the Σ19 (331)[1-10] symmetric tilt grain boundary in diamond-cubic Si / HSE06 (remark: from thin grains and few k-points, so it can be tenths of an eV off) / calculated band gap: 1.17 eV / highest occupied level relative to the bulk valence band maximum: -0.04 eV / lowest empty level relative to the bulk conduction band minimum: -0.01 eV